First-principles data

At the rev-vdW-DF2 level, TiCpCl adsorbed on Si/Ti-terminated Ti5Si3(0001) (remark: the program warned about an electronic state) shows a shortest bond from adsorbate Ti to surface Si of 2.46 Å, a shortest bond from adsorbate Ti to surface Ti of 2.75 Å, a shortest bond from adsorbate C to surface Ti of 2.24 Å, a shortest bond from adsorbate H to surface Ti of 2.12 Å, a shortest bond from adsorbate Cl to surface Ti of 2.43 Å and a longest Ti-C bond length within the adsorbate of 2.42 Å.